PtZn4Ag4 (space group Cm, #8)
functional: PET-OMat-S (machine-learned potential)
E_form: -0.13 eV atom⁻¹

IrRh2Ni5 (space group I4/mmm, #139)
functional: MACE-MPA-0 (machine-learned potential)
E_form: 0.04 eV atom⁻¹

ordered Hf3.5Ti0.5Ru (space group P1, #1)
functional: r2SCAN
E_form: -0.30 eV atom⁻¹

CaPdAuGa2 (space group P4/nmm, #129)
functional: HSE06
remark: doubtful: it includes the strain energy of another functional's geometry
E_form: -0.72 eV atom⁻¹

InAl2P2Sb (space group Imm2, #44)
functional: r2SCAN
E_form: -0.44 eV atom⁻¹

TaTi3P4 (space group C2, #5)
functional: PET-OMat-S (machine-learned potential)
E_form: -1.01 eV atom⁻¹

CaSn4Se6 (space group Cmm2, #35)
functional: PET-OMat-S (machine-learned potential)
E_form: -0.63 eV atom⁻¹

Rh2InSn (space group I4/mmm, #139)
functional: r2SCAN
E_form: -0.41 eV atom⁻¹

Zr3RuZn2 (space group P-3m1, #164)
functional: r2SCAN+SOC
remark: doubtful: it includes the strain energy of another functional's geometry
E_form: -0.41 eV atom⁻¹

Nb2Ni2GeSi (space group Pmc21, #26)
functional: MACE-MPA-0 (machine-learned potential)
E_form: -0.62 eV atom⁻¹

ordered Cs0.2Rb0.8Br (space group I4/mmm, #139)
functional: r2SCAN+D3(BJ)
E_form: -2.15 eV atom⁻¹

Ni2Cu3Al5 (space group Cm, #8)
functional: LDA
remark: doubtful: it includes the strain energy of another functional's geometry
E_form: -0.41 eV atom⁻¹

HfSiC2 (space group P63mc, #186)
functional: PBEsol
E_form: -0.05 eV atom⁻¹

SrRu2Ge2 (space group Fddd, #70)
functional: PBEsol
E_form: -0.48 eV atom⁻¹

Mn2PdPtTe8 (space group C2/m, #12)
functional: PET-OMat-S (machine-learned potential)
E_form: -0.30 eV atom⁻¹

AlGaS2I2 (space group Pc, #7)
functional: LAK
remark: doubtful: it includes the strain energy of another functional's geometry
E_form: -0.99 eV atom⁻¹